DFT results

[PET-OMat-S (machine-learned potential)] Ta2Ti3WRu6 (Immm, No. 71): E_form = -0.43 eV atom⁻¹
[PBEsol+D3(BJ)] Cu2CdGeS2Te2 (P1): cell volume per atom = 22.6 Å3/atom
[r2SCAN+D3(BJ)+SOC] (11-20) TiTa2WN4 surface (P3m1, No. 156), 7.2 Å film: calculated bandgap = 0.00 eV
[SOGGA] (100) SrRh2Ga2 surface (I4/mmm, No. 139), 8.6 Å film: work function φ = 3.66 eV
[DFT-HSE06] ZnN4H8Cl2 (C2/m, No. 12), Br substituting for Cl (Br_Cl), 1 in 6: substitution energy = 0.31 eV
[DFT-HSE06] SrCaAg3 (Cmcm), (001) surface, 9.3 Å film (remark: doubtful: it includes the strain energy of another functional's geometry): surface energy σ = 0.65 J m-2
[DFT-r2SCAN] HfTiMnRu (F-43m, No. 216) (remark: doubtful): cell volume per atom = 15.3 Å3/atom
[DFT-HSE06] (001) MnTiF6 surface (Fm-3m, No. 225), 11.9 Å film: mean nearest-neighbour distance = 1.886 angstrom, distance between the top and bottom atomic planes of the slab = 11.66 angstrom, minimum interatomic distance = 1.758 angstrom
[DFT-PBEsol] La2AgZn (Pm, No. 6): average DOS within approximately ±0.4 eV of the Fermi level = 1.081 states/eV per atom
[DFT-PBEsol] ScGe (Pnma): E_form = -0.90 eV atom⁻¹
[HSE06+D3(BJ)] CdHg2S3 (C2, No. 5): calculated largest Eg near the Fermi energy = 2.213 eV, calculated electronic gap between occupied and empty levels = 2.213 eV
[DFT-PBEsol] Fe5RhPt2 (I4/mmm, No. 139), Ni substituting for Rh (Ni_Rh), 1 in 4: substitution energy = -0.15 eV